DFT results

| compound | system | functional | remark | Fermi-referenced Ni 2p3/2 XPS binding energy calibrated to a single measured peak [eV] |
|---|---|---|---|---|
| bare NiSi(010), in the setting Pnma, whose b is the shortest axis | surface Ni atom (bonded to H and 4 Si, and to Al of the adsorbate; 0.2 Å above the adsorbate-free surface's top heavy atom) beside reacted AlMe3 (split into C2H6Al (on Ni and Si) and CH3 (on Si)), coverage 0.89 per nm² | RPBE ΔSCF on r2SCAN+rVV10 geometries | its lab check passed, but had no case like this; the thin slab distorts; the surface is metastable, as it has a lower form; its calibration, in a metal, may not carry over; other products may be lower | 853.29 |